Calculated properties

| Crystal | Space group | System | Method | Remark | Binding energy of interstitial H to the vacancy (positive if they attract, without zero-point energy) [eV] | Binding energy of interstitial H to the vacancy (positive if they attract, with zero-point energy from r2SCAN) [eV] |
|---|---|---|---|---|---|---|
| NbSi2 | P6222 | H trapped at a vacancy of Si, H next to 1 Si and 1 Nb | PBEsol on rescaled r2SCAN geometries | not checked against measurements | 0.85 | 0.87 |